First-principles data

Within DFT-PBE, an ordered Ga₀.₆Al₀.₄Sb(112̄0) slab (No. 160) (film thickness 6.5 Å) (remark: doubtful: it includes the strain energy of another functional's geometry) is found to have a surface energy per unit area of 0.49 J m-2.

The (010) surface of SiGeO4 (Cmmm) (12.4 Å film) was studied in DFT-PBE, where its surface energy per unit area equals 0.89 J m-2.

Within DFT-r2SCAN, a lithium nitride hydride(001) slab (No. 88) (film thickness 7.4 Å) is found to have a surface energy per unit area of 0.87 J m-2.

Within DFT-PBE, the (100) surface of PtCu2 (C2/m) (11.9 Å film) is found to have a surface energy per unit area of 1.75 J m-2.

Within DFT-PBE, a TiHfCN(110) slab (No. 123) (film thickness 6.7 Å) is found to have a surface energy per unit area of 1.51 J m-2.

a L11 PtCu(101̄0) slab (No. 166) (film thickness 3.9 Å) was studied in EAM (force field), where its surface energy per unit area equals 2.66 J m-2.

a wurtzite magnesium telluride(101̄0) slab (film thickness 11.9 Å) was studied in PBE+D3(BJ), where its surface energy per unit area equals 0.47 J m-2.

The (001) surface of Au3Cd2 (C2/m) (9.5 Å film) was studied in DFT-PBEsol, where its surface energy per unit area equals 0.97 J m-2.

a Pd₃Fe(100) slab (No. 59) (film thickness 8.9 Å) was studied in MEAM (force field), where its surface energy per unit area equals 1.70 J m-2.

Within DFT-PBEsol, an ilmenite nickel titanate(0001) slab (No. 148) (film thickness 9.0 Å) is found to have a surface energy per unit area of 1.13 J m-2.

a TiGeSb(100) slab (No. 129) (film thickness 3.7 Å) was studied in DFT-PBEsol, where its surface energy per unit area equals 1.29 J m-2.

a magnesium oxide(001) slab (No. 225) (film thickness 17.0 Å) was studied in MACE-MPA-0 (machine-learned potential), where its surface energy per unit area equals 0.70 J m-2. Experimentally, the (001) surface of MgO (Fm-3m) has a surface energy of 1.15 J/m² (rock-salt, (001) face).

Within PET-OMAD-S (machine-learned potential), a dhcp aluminum(0001) slab (film thickness 11.8 Å) is found to have a surface energy per unit area of 0.97 J m-2. In experiments on Al (Fm-3m), the mean surface energy is 1.14 J/m² (at 23-32% of melting temperature, possibly oxidized surface, void annealing).

Within DFT-PBEsol, a sodium carbide(110) slab (No. 142) (film thickness 9.5 Å) is found to have a surface energy per unit area of 0.46 J m-2.

an InTaO₂S₂(100) slab (No. 65) (film thickness 6.8 Å) was studied in DFT-PBE, where its surface energy per unit area equals 0.59 J m-2.

a L12 Ni₃Fe(111) slab (No. 221) (film thickness 6.0 Å) was studied in DFT (LDA), where its surface energy per unit area equals 2.61 J m-2.

Within PET-OMat-S (machine-learned potential), the (100) surface of LaAlO3 (I4/mcm) (10.8 Å film) is found to have a surface energy per unit area of 1.15 J m-2.

Within PET-OMat-S (machine-learned potential), a MnFeNi₂(100) slab (No. 119) (film thickness 7.1 Å) is found to have a surface energy per unit area of 2.31 J m-2.

Within DFT-PBEsol, a Rh₃Al(0001) slab (No. 194) (film thickness 8.6 Å) is found to have a surface energy per unit area of 2.16 J m-2.

Within LAK, an ordered In₀.₆Ga₀.₄As(100) slab (No. 119) (film thickness 6.4 Å) (remark: doubtful: it includes the strain energy of another functional's geometry) is found to have a surface energy per unit area of 0.65 J m-2.

Within DFT-PBEsol, the (101̄0) surface plane of low quartz (silica) (film thickness 5.7 Å) is found to have a surface energy per unit area of 1.99 J m-2. Experimentally, it has a surface energy of 1.03 J/m² (quartz, single crystal, (10-10) face, fracture surface energy).

a RuNiAl₃(100) slab (No. 107) (film thickness 6.1 Å) was studied in DFT-PBEsol, where its surface energy per unit area equals 2.48 J m-2.

Within PET-MAD-S 1.6 (machine-learned potential), a LaAu₃(0001) slab (No. 194) (film thickness 4.7 Å) is found to have a surface energy per unit area of 0.99 J m-2.

an AgCuNiSn(110) slab (No. 216) (film thickness 8.9 Å) was studied in DFT-PBEsol (remark: doubtful: it includes the strain energy of another functional's geometry), where its surface energy per unit area equals 1.04 J m-2.